First-principles data

DFT-PBEsol gives the band of the Si-O stretch of OH bonded to Si (mixed with the bend of OH bonded to Si; motion of the slab's own bonds; the lower in wavenumber of 2 such; 2 modes per cell) at the reacting site before the step B-O-H* + HfCl4 → B-O-HfCl3* + HCl (earlier: BCl3 binds at O-H and loses Cl as HCl, then H2O replaces the grafted group's Cl with OH, releasing HCl (twice)) on α-cristobalite SiO2(101) with a single-silanol density of 4.9 nm⁻² (in-plane cell area of 1.6 nm²) (remark: such values missed their lab check in r2SCAN+rVV10) an intensity-weighted mean harmonic frequency of 897 cm⁻¹.
DFT-PBEsol gives the band of the Si-C stretch of CH bonded to two C and Si (mixed with the motion of the slab's own bonds; one mode per cell) at the reacting site after the step Si-H* + CoCp2 → Si-C5H5* + CoH(C5H5) on Si(100)-(2×1), with one H on each dimer atom (1.2 nm² cell) (remark: the product may have lower forms; less sure, as it couples to atoms that were held) a band position (harmonic approximation) of 443 cm⁻¹.